When KNaO$_{4}$Zn$_{3}$ (Cm) (+0.75% (001) biaxial strain) is calculated with GGA-PBEsol, the mean electron mass is 0.25 m_e.
We ran r²SCAN on Fe$_{2}$Ga$_{4}$Sc (I4/mmm) (at a pressure of 4 GPa) and found that its density of states within about 0.2 eV of the Fermi level is 0.391 states/eV per atom, its spin polarisation near the Fermi level is -25.52 % and its largest spin moment on one atom is 2.325 μB.
We ran LDA on V5CrMn6 (Immm) and found that its density of states within about 0.4 eV of the Fermi level is 0.768 states/eV per atom.
When PbSr$_{5}$Te$_{6}$ (P$\bar{3}$1m) is calculated with r²SCAN0, the calculated band gap is 3.59 eV.